{"compound": "InAlSb2", "space_group": "P4/mmm", "method": "LDA", "average DOS within approximately ±0.2 eV of the Fermi level [states/eV per atom]": 0.619}
{"compound": "C1 Mg1 Ti1 Zr2", "space_group": "#123", "system": "lattice fixed to that of MgScZr2C", "method": "MS-B86bl", "average DOS within approximately ±0.2 eV of the Fermi level [states/eV per atom]": 0.582}
{"compound": "MgAl3", "space_group": "Pm-3m", "system": "on the lattice of MgGa3", "method": "HISS+SOC", "average DOS within approximately ±0.2 eV of the Fermi level [states/eV per atom]": 0.268}
{"compound": "Mo5 W3", "space_group": "#115", "method": "GGA-PBEsol", "remark": "doubtful: the average over energy may be far from the value at the Fermi level itself, and can even change the other way", "average DOS within approximately ±0.2 eV of the Fermi level [states/eV per atom]": 0.564}
{"compound": "TaW4", "space_group": "R-3m", "system": "+2% biaxial strain in the (11-20) plane, other dimensions held", "method": "GGA-PBEsol", "average DOS within approximately ±0.2 eV of the Fermi level [states/eV per atom]": 0.393, "E_strained − E_unstrained [meV per atom]": 25.32, "mean in-plane stress σ∥ (positive = tensile) [GPa]": 12.16}
{"compound": "C1 Sb2 Sc2 Y2", "space_group": "#139", "method": "SCAN", "average DOS within approximately ±0.2 eV of the Fermi level [states/eV per atom]": 0.893}
{"compound": "V4GePN2", "space_group": "P-6m2", "method": "HSE", "average DOS within approximately ±0.2 eV of the Fermi level [states/eV per atom]": 0.484}
{"compound": "Ba1 Cu1 Zr1", "space_group": "#129", "method": "HISS+SOC", "average DOS within approximately ±0.2 eV of the Fermi level [states/eV per atom]": 0.885}
{"compound": "C4 V1 W3", "space_group": "#38", "method": "r²SCAN", "average DOS within approximately ±0.2 eV of the Fermi level [states/eV per atom]": 0.447}
{"compound": "B1 Cu1 In1 Rh2", "space_group": "#123", "method": "OFR2", "average DOS within approximately ±0.2 eV of the Fermi level [states/eV per atom]": 0.257}
{"compound": "ScTaC2", "space_group": "R3m", "method": "GGA-PBEsol", "average DOS within approximately ±0.2 eV of the Fermi level [states/eV per atom]": 0.344, "average Fermi velocity [10⁵ m/s]": 2.293, "Drude ħω_p (rms average over x, y and z) [eV]": 1.573, "intraband plasma energy for polarisation parallel to the basal plane [eV]": 1.530, "unscreened plasma frequency along c [eV]": 1.655, "orientationally averaged ρλ figure of merit [10⁻¹⁶ Ω m²]": 33.52}
{"compound": "V2Ag3Zn", "space_group": "P4/mmm", "system": "on the lattice of V2Pt3Zn", "method": "PBEsol+SOC", "average DOS within approximately ±0.2 eV of the Fermi level [states/eV per atom]": 0.957}